crystal  space group  method  result
KAs4O6At  P6/mmm  r²SCAN+rVV10  K 3p electron count per atom (filled states) 6.0; potassium 3p band centre (filled states only, valence band top at zero) -12.82 eV; As 4s electron count per atom (filled states) 1.4; arsenic 4s band centre (filled states only, valence band top at zero) -8.25 eV; As 4p electron count per atom (filled states) 1.8; arsenic 4p band centre (filled states only, valence band top at zero) -5.16 eV
Ca4TiSn3Si4O20  P-1  r2SCAN  energy above the ground-state hull 1 meV per atom; cohesion energy 5.97 eV/atom; ρ 4.29 g cm⁻³; heat of formation with spin-orbit effects included -2.891 eV/atom
NaBaPS4  P21/m  r²SCAN+rVV10  ρ 2.88 g cm⁻³
Pt7Cu2  P-31m  r2SCAN  volume per atom 15 Å^3/atom